{"compound": "tetragonal AlB2As3", "space_group": "I-4m2", "system": "at 2.5 GPa", "method": "PET-OMat-S (machine-learned potential)", "atomic volume [A^3/atom]": 17}
{"compound": "trigonal NbHfZrN3", "space_group": "P3m1", "system": "-1.5% (0001) biaxial strain", "method": "optPBE-vdW", "atomic volume [A^3/atom]": 11}
{"compound": "tetragonal Au2CuLa", "space_group": "I4/mmm", "method": "r²SCAN", "atomic volume [A^3/atom]": 22}
{"compound": "monoclinic PdNi2Ti2", "space_group": "C2/m", "method": "PBEsol", "atomic volume [A^3/atom]": 13}
{"compound": "tetragonal GaIr2Hf", "space_group": "I4/mmm", "system": "-0.8% (001) biaxial strain", "method": "PBEsol", "atomic volume [A^3/atom]": 15}
{"compound": "triclinic AgAuSr", "space_group": "P-1", "method": "AM05", "atomic volume [A^3/atom]": 24}
{"compound": "trigonal AlPSiS", "space_group": "P3m1", "method": "LDA", "atomic volume [A^3/atom]": 21}
{"compound": "monoclinic VRbCl6", "space_group": "C2/m", "method": "HSE06", "atomic volume [A^3/atom]": 32}